Simulation summary

AuInI4 in No. 82 (same cell size and shape as AgInI4) was studied in HSE06, where its calculated minimum direct band gap equals 2.638 eV.

Within r²SCAN, ordered Ba2Sb0.5As0.5 in No. 123 (same cell size and shape as Sr4SbAs) is found to have an electronic DOS in a window of about ±0.2 eV centered on the Fermi energy of 0.540 states/eV per atom, a direction-averaged Drude plasma frequency of 2.307 eV, a free-carrier plasma energy in the ab plane of 2.274 eV, a ħω_p,c of 2.371 eV, a mean ρ0 × λ over crystal directions of 38.75 10⁻¹⁶ Ω m² and an ab-plane ρ × λ of 38.39 10⁻¹⁶ Ω m².

RuCuNiAl3 in P3m1 was studied in LDA, where its volume equals 12.3 A^3/atom.

Within r2SCAN+D3(BJ)-ATM, CuTaO3 in No. 12 is found to have a volume of 13.5 A^3/atom.